First-principles data

Q: What does PBEsol on HSE06 geometries give for vanadium on the In site in bixbyite indium sesquioxide (charge 0, spin 1, on the In site with 6 O at a mean 2.19 Å, about C2 symmetry, nucleus: In with 6 O at 2.12 to 2.25 Å, 3.82 Å from the atom with the most spin, mean of 2 alike)?
A: The quadrupole coupling eQVzz/h of ¹¹⁵In is -109 MHz and the net spin on the atom (in its Voronoi cell) is 0.001 electrons.

Task: estimate the r²SCAN on HSE06 geometries result for a Sn–vacancy defect pair (Sn_In–V_In) in InGaZnO₄ (indium gallium zinc oxide) (P2/m, no. 10) (Ga and Zn ordered in rows, charge -1, spin 1/2, on the In site with 6 O at a mean 2.19 Å and the In site with 6 O at a mean 2.19 Å, about C1 symmetry, nucleus: In with 6 O at 2.11 to 2.27 Å, 3.98 Å from the atom with the most spin).
Answer: quadrupole coupling eQVzz/h of ¹¹⁵In -137 MHz and net spin on the atom (in its Voronoi cell) 0.000 electrons

Q: What does HSE06 hybrid DFT give for an In–H defect pair (In_Sn–Hᵢ) in rutile stannic oxide (P4₂/mnm, no. 136) (charge +1, spin 1/2, about C1 symmetry, nucleus: In with 6 O at 2.06 to 2.31 Å, part of the defect, 2.3 Å from the atom with the most spin)?
A: The quadrupole coupling eQVzz/h of ¹¹⁵In is 221 MHz, the field-gradient asymmetry η is 0.12, the net spin on the atom (in its Voronoi cell) is -0.005 electrons, the net s spin on the atom (in its PAW sphere) is -0.002 electrons, the net p spin on the atom (in its PAW sphere) is -0.004 electrons and the net d spin on the atom (in its PAW sphere) is -0.001 electrons.

Q: What does PBEsol on HSE06 geometries give for an In–Zn defect pair (In_Ga–Zn_Ga) in alpha-gallium(III) nitride (charge 0, spin 1/2, about Cs symmetry, nucleus: In with 4 N at 2.10 to 2.12 Å, part of the defect, 5.0 Å from the atom with the most spin)?
A: The quadrupole coupling eQVzz/h of ¹¹⁵In is 34.4 MHz and the net spin on the atom (in its Voronoi cell) is 0.004 electrons.